Crystal; Symmetry; System; Theory; Result; lab value
Ti5P3; No. 193; -; PBEsol; "ρ 4.91 g cm⁻³; E_compound − E_competing phases 16 meV atom⁻¹; N(EF) 1.14 per eV per atom"; density 4.69 g/cm³ (crystal or theoretical maximum density)
manganese(II) aluminate spinel; -; -; r2SCAN; "ρ 4.17 g cm⁻³; E_compound − E_competing phases -24 meV atom⁻¹; cohesive energy Ec 6.04 eV atom⁻¹"; density 4.08 g/cm³ (spinel, X-ray density)
Hf36GaSi17C18; No. 187; ISPIN = 1; r2SCAN; "ρ 10.70 g cm⁻³; cohesive energy Ec 7.07 eV atom⁻¹; N(EF) 0.362 per eV per atom"; -
Y4IrIn; No. 216; -; r2SCAN; "ρ 6.87 g cm⁻³; cohesive energy Ec 4.99 eV atom⁻¹"; -